Calculations on the reaction Hf(NMe2)4 → Hf(NMe2)3* + NMe2* (Hf(NMe2)4 = tetrakis(dimethylamido)hafnium) at a full inhibitor layer of aniline (bound by aniline → C6H6N* + ½ H2; 3.9 per nm²) on bare Cu(100) surface (1.01 nm² cell, gas at 10 Pa) with transition-state theory on optB88-vdW//r²SCAN+rVV10 (remark: not checked against measurements; a higher saddle may lie on the way; a lower path may exist; an unconfirmed saddle; the inhibitors move aside, over an unknown barrier; the product can fall back, so it assumes a further step that takes 1 s; with estimated vibrations) yield a log10 of the net rate per site in s⁻¹, ignoring competing reactions (150 °C) of -29.1, a log10 of the net rate per site in s⁻¹, ignoring competing reactions (250 °C) of -26.3 and a log10 of the net rate per site in s⁻¹, ignoring competing reactions (350 °C) of -25.0.
Calculations on the reaction [C6H6N]* + MoCl5 → Cl* + [C6H6N]MoCl4 at a full inhibitor layer of aniline (bound by aniline + OH* → C6H6N* + H2O; 3.3 per nm²) on hexagonal La₂O₃(0001) surface with a hydroxyl density of 10.0 OH/nm² (1.20 nm² cell) with optB88-vdW//r²SCAN+rVV10 (remark: not checked against measurements; from a constrained structure, not a true saddle; the adsorbed precursor is ionized, so this holds only at about one per cell; the constraint may raise the top; the slab has a lower form; the surface has many forms, and lower ones may exist) yield an activation barrier (from the adsorbed state) of 0.34 eV.
Calculations on trimethylaluminium adsorbed on a full inhibitor layer of butanethiol (bound by BuSH → C4H9S* + ½ H2; 6.1 per nm²), less one molecule per cell, on bare W(110) (1.48 nm² cell) with transition-state theory on rev-vdW-DF2//r²SCAN+rVV10 (remark: not checked against measurements; the reference layer relaxed to a lower form; with estimated vibrations) yield a log10 of the rate constant of molecular desorption in s⁻¹ (150 °C) of 12.7.
With transition-state theory on optB88-vdW//r²SCAN+rVV10, we obtain for HfCl4 adsorbed on a full inhibitor layer of trimethoxy(propyl)silane (bound by Si(nPr)(OMe)3 + H* → SiC5H13O2* + CH4O; 2.0 per nm²), less one molecule per cell, on native oxide of tungsten, modeled as amorphous WO₃ with 4.1 OH per nm² (1.46 nm² cell, gas at 10 Pa) (remark: not checked against measurements; one patch of a glass that a learned potential made; with estimated vibrations) a log10 of the equilibrium fractional coverage by the intact molecule, ignoring reactions (250 °C) of 0.0.